Simulation summary

PET-OMAD-S (machine-learned potential) gives K2IBr (P4/mmm) a transverse speed of sound in a polycrystal of 1.468 km/s and an elastic Debye temperature of 143.3 K.